Computed values

At the DD-RSH-CAM level, interstitial W in ZrSiO4 (space group I41/amd) shows a nearest-neighbour W–O distance, charge state -1 of 2.12 angstrom, a nearest-neighbour W–O distance, charge state -2 of 2.12 angstrom and a nearest-neighbour W–O distance, charge state -4 of 2.14 angstrom. According to LAK with a full core hole on r2SCAN geometries, an O atom (neighbours Zn at 2.00 Å (which has 4 O), Zn at 2.04 Å (4 O), Zn at 2.05 Å (4 O), In at 2.11 Å (4 O)) in amorphous In-Ga-Zn-O (In:Ga:Zn = 4:2:3) (quenched structure 4, no defects, broadening of 1 eV, energy axis shifted so the ZnO peak matches experiment) (remark: such values missed their lab check; a learned potential made the glass) has a photon energy at which the O K-edge absorption cross section first reaches 0.25 Mb of 531.45 eV, an E_centroid (O K-edge XAS, 528–548 eV) of 538.18 eV, an O K-edge NEXAFS peak position (1st of 3) of 532.6 eV, a position of the 2nd of 3 oxygen K-edge absorption peaks of 537.7 eV and an O K-edge XANES peak position (peak 3 of 3) of 542.1 eV. At the r²SCAN level, a Zn atom (bonded to 4 O; 2.93 Å from the defect) at interstitial H (charge -1; as H on metal; nearest metals Zn at 1.7 Å, In at 1.8 Å, Zn at 2.9 Å, In at 3.2 Å and Ga at 3.3 Å) in a-InGaZnO4 at a low density of 4.75 g/cm³ (remark: not checked against measurements; a learned potential made the glass; usually not the lowest form at this charge; without the cell's charged background, about 0.2 eV higher per unit of positive charge; with the core hole its sign may differ) shows an initial-state ΔBE(Zn 1s) vs. the Zn mean in the defect-free film of 0.27 eV and an initial-state Zn 1s core-level binding energy shift relative to the same atom in the defect-free structure of 0.06 eV. According to r2SCAN+rVV10, the reaction Mo(NtBu)2(NMe2)* + H2 → MoH(NtBu)2* + HNMe2 on OH-terminated a-SiO2 (4.1 groups/nm²) following O–H* + Mo[NC(CH3)3]2[N(CH3)2]2(g) → O–Mo[NC(CH3)3]2[N(CH3)2]* + HN(CH3)2(g) (1.45 nm² surface unit cell) (remark: one patch of a glass that a learned potential made; the slab has a lower form) has a transition-state Bader charge of the reacting Mo atom of 2.29 e and a transition-state Bader charge of the reacting N atom of -1.19 e. At the B3LYP-D4/C-PCM with no outer waters level, aqueous [Al(H3SiO4)(OH)(H2O)4]⁺ (octahedral, singlet, ligand bound by 1 O, protonated at O ×3; ligand, in any protonation state: silicate) shows a highest harmonic frequency of 3851 cm⁻¹. At the HSE level, Ni substituting for Ga (Ni_Ga) in beta-Ga2O3 (q = 0, S = 1/2, 6-fold coordinated Ga site with a mean O–Ga distance of 2.00 Å, approximate C1 symmetry) shows a summed spin population Σρ(Ga) of 0.01 electrons, a summed spin population Σρ(Ni) of 0.90 electrons and a summed spin population Σρ(O) of 0.09 electrons. According to r2SCAN+rVV10, La/Gd co-doped ZrO2 (6.25/6.25 cat.%, antipolar o-phase, Pbca) with 3.12% of its O sites vacant for charge balance (stress-free, Zr28La2Gd2O62 SQS supercell, one configuration) has a mean net Bader charge of La of 2.15 e, a mean net Bader charge of Zr of 2.68 e, a mean net Bader charge of Gd of 2.21 e and a mean net Bader charge of O of -1.35 e. According to r²SCAN, the W-vacancy pair (W_Hf–Va_Hf) in monoclinic HfO2 (space group P21/c, No. 14) (ground-state configuration in each charge state) (remark: not checked against measurements) has a relaxation volume at charge -2, Fermi level at the top of the valence band of 1.0 Å3, a relaxation volume in charge state -2 with the Fermi level at the conduction band minimum of -0.8 Å3, a sensitivity of the defect formation energy to biaxial tensile strain in the (001) plane, charge state -2, electron chemical potential at the VBM of -77 meV/% and a rate of change of formation energy with axial tensile strain, stress applied along [100] only, charge -2, electron chemical potential at the valence band maximum of -101 meV/%. At the rev-vdW-DF2 with HSE06 band edges level, Al substituting for In (Al_In) in InSb (atoms exchanged with reservoirs of the pure elements) (remark: an unsure finite-size correction; not checked against measurements) shows a formation energy (EF = Eg/2) of -0.25 eV and a most stable charge state with the Fermi level at midgap of 0.00 e. At the r2SCAN+rVV10 level, O3 adsorbed on bare Si0.5Ge0.5(100), with buckled dimers (p(2×2)) (coverage 0.82 per nm², reacted: split into 3 × O (on Si), 2 O-O bonds opened) (remark: this method missed its lab check; one random arrangement of the alloy; other products may be lower) shows a ΔE_ads, reactive, from the gas phase (exothermic < 0) of -13.19 eV. According to r²SCAN, an O atom (bonded to 2 In and 2 Ga; to 2 In and 1 Ga without the defect; 3.05 Å from the defect) at an O vacancy holding two H (charge +2; as one H on metal and a hydroxyl; the missing O was bonded to 2 In, 1 Ga and 1 Zn; nearest metals Zn at 2.0 Å, Ga at 2.1 Å, In at 2.5 Å, In at 2.9 Å and Ga at 3.2 Å) in amorphous In-Ga-Zn-O (In:Ga:Zn = 1:2:1) (remark: not checked against measurements; a learned potential made the glass; without the cell's charged background, about 0.2 eV higher per unit of positive charge; with the core hole its sign may differ) has an initial-state ΔBE(O 1s) vs. the O mean in the defect-free film of 0.12 eV and an initial-state O 1s core-level binding energy shift relative to the same atom in the defect-free structure of 0.51 eV. According to RPBE at r2SCAN's lattice, substitutional O (O_Si) in Si (charge -1, C2v symmetry, local vibrational mode: the 2nd highest of 2, mostly of atoms other than the defect's O) has a harmonic vibrational frequency (64-site supercell, single k-point) of 521 cm⁻¹.